DFT results

Q: What does RPBE on r²SCAN geometries give for Ge on Ru's site in amorphous Ru80P20 (mean over sites) (remark: the same calculation in r2SCAN missed its lab check; a learned potential made the glass; sites were chosen for an easy hop of the host's atom)?
A: The Ea(vacancy hop) − Ea(Ru self-hop), from barrier difference minus vacancy binding is -0.52 eV.

Task: estimate the DFT-r2SCAN result for platinum in place of an ruthenium atom in amorphous Ru₈₀P₂₀ (sample mean, one value per site) (remark: this method missed its lab check; a learned potential made the glass; sites were chosen for an easy hop of the host's atom).
Answer: Ea(vacancy hop) − Ea(Ru self-hop), from barrier difference minus vacancy binding -0.22 eV